DFT results

[DD-PBE0 on HSE06 geometries] monoclinic HfO2, defect pair of an O vacancy and a substitutional In impurity at the Hf site, charge -2, spin 1/2, on the O site with 3 Hf at a mean 2.08 Å, about C1 symmetry, nucleus: Hf with 6 O at 2.10 to 2.24 Å, with the most spin (remark: hardly checked against measurements for such a metal; the orbital term is left out, and may be large; the isotropic part lacks core polarization): A_iso(¹⁷⁷Hf) = -26.5 MHz, ¹⁷⁷Hf anisotropic hyperfine parameter b (A∥ = a + 2b) = 8.81 MHz